Crystal	Symmetry	Case	Theory	Remark	Result
CoAgCu6	P4/mmm	Fe substituting for Co, 1 in 4	optPBE-vdW	-	electronic density of states near the Fermi level (within about 0.4 eV) 0.653 states/eV per atom; electron spin polarization in an energy window around EF -54.35 %; net spin magnetic moment per cell 5.512 Bohr magnetons; largest single-site spin moment (m_max) 2.577 Bohr magnetons
ordered Cd₀.₂₅Zn₀.₇₅S (010)	Cm, No. 8	9.6-Å-thick slab	LDA	-	ionization potential 6.13 eV
CaScZn₄	F-43m, No. 216	Hf on the Sc site (Hf(Sc)), substitution level 1/4	r²SCAN	-	electronic density of states near the Fermi level (within about 0.4 eV) 0.501 states/eV per atom
Sc₃Co₂RhPt₆	C2/m, No. 12	-	HSE	-	electronic density of states near the Fermi level (within about 0.4 eV) 0.314 states/eV per atom; electron spin polarization in an energy window around EF -36.96 %; largest single-site spin moment (m_max) 2.423 Bohr magnetons
PtSbAs (010)	P2₁/c, No. 14	9.4-Å-thick slab	r2SCAN+SOC	doubtful: it includes the strain energy of another functional's geometry	surface energy σ 1.05 J/m²
Hf₃SiN	-	(110)-oriented film, slab thickness of about 10 Å, surface indexed in the ordered cell	HSE	-	calculated energy gap 0.00 eV
GaSb (gallium antimonide)	P4₂/mnm, No. 136	(001) face, 8.7-Å-thick slab	vdW-DF-cx	doubtful: it includes the strain energy of another functional's geometry	surface energy σ 0.52 J/m²
HfNiGe₂ (100)	P4/nmm, No. 129	7.6-Å-thick slab	HISS+SOC	doubtful: it includes the strain energy of another functional's geometry	surface energy σ 1.79 J/m²
MnAuCuAl	F-43m, No. 216	neutral antisite Au on the Mn sublattice (Au(Mn)), 32 atoms per supercell	PBEsol+DMFT	-	long-time d-shell moment in the paramagnet (maximum over sites) 3.549 Bohr magnetons; maximum equal-time d-shell moment 3.675 Bohr magnetons
MgPb₆S₇ (001)	C2/m, No. 12	9.1-Å-thick slab	MS0	doubtful: it includes the strain energy of another functional's geometry	surface energy σ 0.22 J/m²
H2InPO5	P-1	-	HSE	-	calculated width of the largest electronic gap close to EF 5.550 eV; calculated HOMO-LUMO energy gap ΔEHL 5.550 eV
ordered AlP₀.₆₂₅Sb₀.₃₇₅	Amm2, No. 38	neutral P self-interstitial (Pᵢ), 32 atoms per supercell	mTASK	-	calculated HOMO-LUMO energy gap ΔEHL 0.000 eV
Ca3Rh8In	R3m	-	r²SCAN	-	electronic density of states near the Fermi level (within about 0.4 eV) 0.931 states/eV per atom
MnFe3Ni2	P4mm	(110) surface, 4.0 Å film	r²SCAN	-	calculated energy gap 0.00 eV
Mg2Zn5CdSe8	I-4m2	far pair	GGA-PBEsol	-	pair binding energy (negative = bound) -0.028 eV
HfRh₄Ga₃	P4/mmm, No. 123	neutral vacancy on the Ga sublattice (V(Ga)) (site 3 of 3), 32 atoms per supercell	r2SCAN+SOC	-	electronic density of states near the Fermi level (within about 0.4 eV) 0.280 states/eV per atom